First-principles data

| formula | symmetry | method | result | lab value |
|---|---|---|---|---|
| monoclinic LiSr<sub>2</sub>ReN<sub>4</sub> | P2<sub>1</sub>/m | HSE06 | calculated band gap 2.86 eV | - |
| rhombohedral La<sub>2</sub>Ir<sub>2</sub>I | R-3m | r²SCAN+rVV10 | energy of formation -1.09 eV per atom | - |
| monoclinic CaTiGeO<sub>5</sub> | Cc | at 0 K, r²SCAN | largest clamped Pockels coefficient r 69.34 pm/V; clamped n³r in the best direction 704.4 pm/V; largest clamped n³r over the permittivity along the field 13.13 pm/V | - |
| orthorhombic CsLi<sub>4</sub>Cl<sub>5</sub> | Cmmm | r2SCAN | net moment 0.00 μB per atom | - |
| orthorhombic Sc<sub>3</sub>P | Pnma | PBE | spin polarisation of the current, negative for the minority spin 0.0 % | - |
| rhombohedral Na<sub>3</sub>SbSeS<sub>3</sub> | R3m | r2SCAN | volume 24.0 Å³ per atom | - |
| tetragonal calcium hydride | P4/nmm | r2SCAN | energy of formation -0.64 eV per atom | CaH2 (orthorhombic, C29 type, Pnma): formation enthalpy -45.1 kcal/mol |
| orthorhombic Sr<sub>3</sub>Al<sub>4</sub>Ge<sub>4</sub> | Immm | r2SCAN | density 4.24 g/cm³; energy above competing phases 115 meV/atom; cohesive energy 3.62 eV/atom; states at Fermi level 0.37 per eV per atom | - |
| rhombohedral NaSiBO<sub>4</sub> | R3c | r²SCAN+rVV10 | calculated least direct gap 4.25 eV | - |
| tetragonal KLiBe<sub>2</sub>F<sub>6</sub> | I4<sub>1</sub>/a | r2SCAN | electronic permittivity 1.78 | - |
| SrBiO2I | I4mm | r2SCAN | net moment 0.00 μB per atom | - |
| monoclinic CaBiO<sub>2</sub>Br | C2/m | r²SCAN+rVV10 | density 6.20 g/cm³; cohesive energy 4.55 eV/atom | - |